Simulation summary

formula & system & theory & remark & E$_a$ (relative to the adsorbed state) [eV] & apparent activation energy (TS relative to the separated reactants) [eV] & E$_a$,rev [eV] & overall reaction barrier, maximum energy rise from any state to a subsequent state [eV] \\
\hline
α-cristobalite SiO2(101) with 4.9 single silanols per nm² & reaction O-SiMe2(OMe)* + O3 → O-SiMe(OMe)(OOOMe)* (oxidant's insertion; following O-H* + SiMe2(OMe)2 → O-SiMe2(OMe)* + MeOH; the grafted Si is bonded to one O of the surface), 1.63 nm² cell & HSE06-D3(BJ)//r2SCAN+rVV10 & not checked against measurements; a lower path may exist; one determinant describes ozone poorly & 1.28 & 1.05 & 4.04 & 1.28 \\